Task: estimate the r²SCAN result for molybdenum trioxide [P63/m].
Answer: density 3.88 g/cc, energy relative to competing phases 45 meV per atom and cohesive energy per atom 5.56 eV/atom
As measured, MoO3 (orthorhombic, Pnma) has a density of 4.692 g/cm³. As measured, MoO3 (rhombic, Pnma) has a cohesive energy of 5.5367 eV per atom (0 K).

Task: estimate the HSEsol result for In18GeSb6S35 [Pm].
Answer: calculated energy gap 0.52 eV

Q: What does r2SCAN+rVV10 give for calcium silicon nitride [Pbca]?
A: The density is 3.35 g/cc, the energy relative to competing phases is 13 meV per atom and the cohesive energy per atom is 5.65 eV/atom.

Q: What does r²SCAN give for ZrTa2C3 [C2/m]?
A: The net spin moment is 0.00 Bohr magnetons per atom.